Computed values

When atomic H adsorbed on Ru(0001) precovered with 2.5 (MeCp) per nm² (1.59 nm² cell) is calculated with r²SCAN+rVV10//rev-vdW-DF2 (remark: the same calculation in rev-vdW-DF2 missed its lab check on clean surfaces), the formation energy (against H2(g)) is -0.70 eV.

When CH3C(CH2)CH2 adsorbed on Al-terminated Ni2Al3(10-11) is calculated with r²SCAN+rVV10//rev-vdW-DF2 (remark: the same calculation in rev-vdW-DF2 missed its lab check), the formation energy (against CH4(g) and H2(g)) is 2.54 eV.

We ran HSE06 on Ga_As near the interface of pseudomorphic Al0.25Ga0.75As on GaAs(001) (0.9 Å into the GaAs from interface 1, at a site bonded to 4 Ga, Fermi level at the VBM of GaAs, against α-Ga and grey As) (remark: one site in one model; not converged with the cell's size; a hybrid's energy for a metal is a doubtful reference; not checked against measurements) and found that its formation energy (charge +2) is 2.85 eV, its formation energy (charge +1) is 2.61 eV, its formation energy (charge 0) is 2.64 eV and its formation energy (charge -1) is 3.02 eV.

We ran r2SCAN on a missing oxygen atom near the interface of o-HfO2(100) on a-SiO2 (0.6 Å into the amorphous SiO2 from interface 1, at a site bonded to 1 Hf + 1 Si, Fermi level at the VBM of orthorhombic HfO2, against O2 molecules) (remark: one site in one model; the carrier is trapped on other atoms nearby; not converged with the cell's size; not checked against measurements) and found that its formation energy (charge -2) is 14.48 eV.